Sr3Cu2Sn7 in Cmmm by r²SCAN -> elastic modulus c11 87.4 GPa, elastic modulus c12 37.0 GPa, elastic modulus c13 37.7 GPa, elastic modulus c22 90.2 GPa, elastic modulus c23 30.6 GPa, elastic modulus c33 71.9 GPa
TiRh4Zn3 in P4/mmm by r²SCAN -> bulk modulus B_0 204 GPa